First-principles data

1. Dy10TiSi9O34 [Cm, monoclinic]: r2SCAN (remark: 4f moments left out) magnetization M 0.00 μB/atom
2. Mg4Sc3Sb2N9 [C2/m, monoclinic]: r²SCAN+rVV10 cell volume per atom 10.8 Å³/atom
3. Sn2SF2 [I4/mmm]: r²SCAN+rVV10 formation energy -1.48 eV per atom
4. Tl3BaCd2Cl3F6 [Cmcm, orthorhombic]: r²SCAN+rVV10 formation energy -2.29 eV per atom
5. Pd6In2BH [Fm-3m, cubic]: r2SCAN computed E_gap 0.00 eV
6. fergusonite LaNbO4 [C2/c, monoclinic]: r2SCAN ρ 5.85 g/cm3, E_compound − E_competing phases -84 meV per atom, cohesive energy per atom 7.05 eV per atom [expt.: density = 5.906 g/cm³ (monoclinic, powder, X-ray density, XRD unit cell)]
7. MgCd2ZnS4 [I-4, tetragonal]: r²SCAN+rVV10 formation energy -1.04 eV per atom
8. (100)-oriented ullmannite-type IrSbSe surface: r²SCAN+rVV10 γ_surf 1.45 J m-2
9. (110)-oriented WCrCo2B2 surface [Pmn2_1, orthorhombic]: r2SCAN workfunction 4.65 eV
10. Cu2HfI6 [P1, triclinic]: r²SCAN+D4 ρ 5.55 g/cm3, E_compound − E_competing phases -3 meV per atom
11. Ir4Sb3Te5 [R3, rhombohedral]: r2SCAN ρ 10.93 g/cm3, E_compound − E_competing phases 32 meV per atom, cohesive energy per atom 4.37 eV per atom, density of states at the Fermi level 0.34 per eV per atom
12. PdPt3Pb4 [P-3m1], (10-10) surface: RPBE (remark: on (10−10), next to Pt) activation barrier Ea for dissociating gaseous CH4 on the surface, calculated with the RPBE functional 1.61 eV, RPBE energy of the CH4 dissociation transition state relative to the gas-phase molecule and clean surface 1.61 eV, RPBE dissociative adsorption energy of CH4 (adjacent fragments) 1.16 eV
13. Al2Te2S [Cc, monoclinic]: r²SCAN+rVV10 cell volume per atom 28.8 Å³/atom
14. (1-10)-oriented AuSb16F47 surface [P1, triclinic]: r²SCAN+rVV10 γ_surf 0.28 J m-2
15. (001)-oriented Pt2Ge surface [I4/mmm, tetragonal]: RPA, on RPBE's structures H adsorption energy (RPA) -0.40 eV, E_ads^RPA(CO) -0.85 eV, RPA adsorption energy of H relative to that of CO 0.45 eV
16. (100)-oriented Li8Mg surface [I4/mmm, tetragonal]: RPBE ΔE_N (RPBE) -0.69 eV
17. Sc2Zr8O19 [P-4m2], (001) surface: band alignment in G0W0 (on r²SCAN's bands) (remark: about 1.1 eV more on a face of like energy; a learned potential puts a cut that couldn't be used 0.24 J/m² lower; the crystal distorts in a learned potential) ionisation energy of the most stable surface (G₀W₀) 7.48 eV, EA (G0W0) 2.68 eV
18. half-Heusler TaFeSb: r2SCAN ρ 11.51 g/cm3, E_compound − E_competing phases -55 meV per atom, cohesive energy per atom 5.24 eV per atom
19. Ca9Sb2Te6 [R-3]: r²SCAN+rVV10 computed smallest valence-to-conduction band separation at the same k-point 1.28 eV
20. Ni9Si2As [P-3m1, trigonal]: r2SCAN formation energy -0.33 eV per atom
21. NaLiBi2Se4 [R-3m, rhombohedral]: G0W0 from r²SCAN (with r²SCAN's spin-orbit coupling added) computed lowest direct energy gap at the G0W0 level including spin–orbit interaction 1.21 eV, computed ΔEg (direct minus fundamental, SOC-corrected G0W0) 0.02 eV
22. Li3CuO2 [P4_2/mcm, tetragonal]: the study of doping limits (r²SCAN, against HSE06's band edges) upper limit of the Fermi level under n-type doping, measured down from the CBM 2.52 eV, EF − EV at the p-type doping limit -1.85 eV
23. HfTa3Sn2C3 [P3m1, trigonal]: a learned potential, on slabs that it relaxed and DFT didn't area-weighted surface energy of the Wulff shape (MLIP-relaxed slabs, no DFT relaxation) 0.94 J m-2, fractional contribution of the dominant facet family to the Wulff surface area, using MLFF-relaxed rather than DFT-relaxed slabs 63 %, flatness of the Wulff polyhedron based on surface slabs relaxed only with a machine-learned force field 3.66, elongation of the equilibrium crystal shape from slabs relaxed with a machine-learned potential rather than DFT 1, ECS sphericity from MLFF-relaxed slabs without DFT relaxation 0.67
24. Sr3IrO6 [R-3]: r²SCAN+rVV10 maximum local magnetic moment 1.18 μ_B, μ_0M_s 0.00 T, magnetic energy difference ΔE = E_other − EFM (lowest-energy other order) -41 meV per magnetic atom